Computed values

crystal  symmetry  case  functional  remark  result
hexagonal osmium  P63/mmc, no. 194  F_i, most stable position, F coordination: 4 Os, F source: F2(g)  RPBE on rescaled r2SCAN geometries  not checked against measurements  solution energy (without zero-point energy) 5.40 eV; solution energy (with zero-point energy from r2SCAN) 5.48 eV
(111) surface of SrF2  -  reaction Sr(dmae)2* → Sr vacancy + Sr(dmae)2(g) (dmae = 2-dimethylaminoethoxide) at a top Sr atom (originally bonded to 7 F), surface unit cell of 1.29 nm²  rev-vdW-DF2//r2SCAN+rVV10  not checked against measurements; crowded by its periodic images  desorption energy of the etch product 6.11 eV
cassiterite (tin dioxide)  -  tin-site rhenium, charge +2, spin 1/2, about D2h symmetry, nucleus: O with 3 Sn at 2.05 to 2.10 Å, 3.78 Å from the atom with the most spin, mean of 4 alike  DD-PBE0 on HSE06 geometries  -  isotropic ¹⁷O hyperfine coupling a -8.24 MHz; axial ¹⁷O hyperfine coupling b (A∥ = a + 2b) -1.86 MHz; quadrupole coupling eQVzz/h of ¹⁷O 6.85 MHz; net spin on the atom (in its Voronoi cell) 0.011 electrons
adsorbate-free Mo(110)  -  C atom (bonded to H and 2 C, and to 2 Mo of the surface; one of 2 alike) of intact adsorbed Ru(acac)3, surface coverage 0.65 nm⁻²  r2SCAN ΔSCF on r2SCAN+rVV10 geometries  not checked against measurements; partly dissociated, with a bond stretched by over 18%; at best metastable, as a reacted form is lower  core-level C 1s binding-energy shift (relative to C bonded to 4 H in gaseous CH4, after adding the adsorbate-free surface's work function) -1.85 eV; initial-state part of the C 1s shift (relative to C bonded to 4 H in gaseous CH4, after adding the adsorbate-free surface's work function) 2.34 eV; final-state (screening) part of the C 1s shift (relative to C bonded to 4 H in gaseous CH4, after adding the adsorbate-free surface's work function) -4.19 eV
amorphous In-Ga-O with In:Ga = 2:1  -  O atom (bonded to 3 In; to 4 In without the defect; 3.84 Å from the defect) at an O vacancy (charge +2; the missing O was bonded to 4 In; nearest metals In at 2.2 Å, In at 2.3 Å, In at 2.3 Å, In at 2.5 Å and In at 3.6 Å)  LAK on r2SCAN geometries  such values missed their lab check; a learned potential made the glass  quadrupole coupling C_Q of ¹⁷O -3.93 MHz
gaseous Al(C5Me5)  -  name: (pentamethylcyclopentadienyl)aluminium  binary-encounter-Bethe (BEB) theory on G0W0 levels//ωB97X-D3(BJ)  not checked against measurements  total electron-impact ionization cross section at 50 eV 29.6 Å²; total electron-impact ionization cross section at 70 eV 30.5 Å²; total electron-impact ionization cross section at 100 eV 29.1 Å²; total electron-impact ionization cross section at 200 eV 22.4 Å²; total electron-impact ionization cross section at 500 eV 12.8 Å²; total electron-impact ionization cross section at 1000 eV 7.72 Å²
TiO2 in the rutile structure with P on 1 of the Ti sites and N on 1 of the O sites in 16 formula units  -  lowest-energy config. found, stress = 0, SG Cm, ideal rutile axes, a ≤ b  DFT (LDA)  the same calculation in PBEsol on the r2SCAN+rVV10 structure missed its lab check; the rutile cell is partly reconstructed; the rutile cell can't hold a distortion that may lower it  optical permittivity along a 6.67; optical permittivity along b 6.62; optical permittivity along c 7.92
β-silicon nitride  P63/m, no. 176  Os_Si, charge +2, spin 1, about Cs symmetry, nucleus: Si with 4 N at 1.71 to 1.79 Å, 3.1 Å from the atom with the most spin, mean of 2 alike  r2SCAN on HSE06 geometries  the ground state is unsure; the isotropic part lacks core polarization  isotropic ²⁹Si hyperfine coupling a -6.97 MHz; axial ²⁹Si hyperfine coupling b (A∥ = a + 2b) -0.94 MHz
zinc-blende SiGe  F-43m  Y on Si's site, an ordered alloy, charge 0, spin 1/2, about Cs symmetry, nucleus: Si with 4 Ge at 2.39 to 2.42 Å and 1 Y at 3.33 Å, 2.39 Å from the atom with the most spin  hybrid DFT (HSE06)  sensitive to the k-mesh; the isotropic part lacks core polarization  isotropic ²⁹Si hyperfine coupling a -11.7 MHz; axial ²⁹Si hyperfine coupling b (A∥ = a + 2b) -2.07 MHz
monoclinic gallium oxide  -  (Li_Ga + Zr_Ga) complex, charge +1, spin 1, on the Ga site with 4 O at a mean 1.84 Å and the Ga site with 6 O at a mean 2.00 Å, about C1 symmetry, nucleus: O with 3 Ga at 1.86 to 2.00 Å, 4.95 Å from the atom with the most spin  r2SCAN on HSE06 geometries  in a test radical the isotropic part was over 25% off the all-electron value  isotropic ¹⁷O hyperfine coupling a -17.9 MHz; axial ¹⁷O hyperfine coupling b (A∥ = a + 2b) -12.9 MHz
fcc Cu Σ7 (321)[-111] symmetrical tilt boundary containing Zr  -  most stable site, solute coverage of 1 atom per 0.96 nm²  DFT (r2SCAN)  -  shortest Zr-Cu distance from the solute 2.62 Å; Bader charge of the Zr solute 1.62 e; Voronoi volume of the Zr solute 14.8 Å³
the aqueous oxidation of the Ge-Ge bond of GeH(GeH3)2-GeH3 (a cluster model of germanium) by peracetic acid  -  3 further explicit waters, etchant at 1 mol/L, one-step oxidation  ωB97M-V/SMD//B3LYP-D4  this method missed its lab check; probably too high, as this functional overestimates saddles with a long O-O bond  Gibbs energy of the transition state relative to the separated reactants (2 Ge-O bonds form, Ge-Ge breaks, O-O breaks and H transfer, 25 °C) 147.5 kJ/mol
clean NiSi(010) (Pnma setting, b the shortest axis)  -  Cl atom (bonded to Ge, and to Ni of the surface; one of 2 alike) of intact adsorbed GeCl4, surface coverage 0.89 nm⁻²  PBEsol ΔSCF on r2SCAN+rVV10 geometries  not checked against measurements; the thin slab distorts; the surface is metastable, as it has a lower form; partly dissociated, with a bond stretched by over 18%; at best metastable, as a reacted form is lower  core-level Cl 2p3/2 binding-energy shift (relative to Cl bonded to Ge in gaseous GeCl4, after adding the adsorbate-free surface's work function) -3.78 eV
amorphous InGaZnO4 (cooled at 3 K/ps)  -  hydroxyl's O at interstitial H (charge +1)  DFT (r2SCAN)  such values missed their lab check; a learned potential made the glass; some sites include a lasting rearrangement of the glass  size of the quadrupole coupling C_Q of ¹⁷O (mean over 33 sites) 5.36 MHz; size of the quadrupole coupling C_Q of ¹⁷O (lowest of 33 sites) 2.76 MHz; size of the quadrupole coupling C_Q of ¹⁷O (highest of 33 sites) 7.41 MHz; scatter (1σ) of the size of the quadrupole coupling C_Q of ¹⁷O (over 33 sites) 1.12 MHz; size of the quadrupole coupling C_Q of ¹⁷O (mean over the 3 sites where it's bonded to 2 In) 5.97 MHz; size of the quadrupole coupling C_Q of ¹⁷O (mean over the 5 sites where it's bonded to 2 In and 1 Zn) 5.63 MHz
amorphous Ga-Zn-O with Ga:Zn = 2:1  -  sample 8, generated by quenching, no defect introduced  r2SCAN ΔSCF  such values missed their lab check; a learned potential made the glass  change in the mean binding-energy difference O 1s less Ga 2p (relative to crystalline β-Ga2O3) -0.06 eV; change in the mean binding-energy difference O 1s less Zn 2p (relative to crystalline ZnO) -0.04 eV
zinc oxide  -  (Na_Zn + Na_Zn) complex, charge -1, spin 1/2, about Cs symmetry, nucleus: Na with 4 O at 2.15 to 2.25 Å, part of the defect, 2.25 Å from the atom with the most spin  PBEsol on HSE06 geometries  another electronic state than HSE06's  quadrupole coupling eQVzz/h of ²³Na 2.90 MHz; net spin on the atom (in its Voronoi cell) 0.004 electrons